First-principles data

- GaAl₂Rh₃Th₃ (space group Amm2): r2SCAN+rVV10 (remark: doubtful: it includes the strain energy of another functional's geometry) E_mix (ref. ThRhAl and ThRhGa, both P6̄2m) -3.115 meV atom⁻¹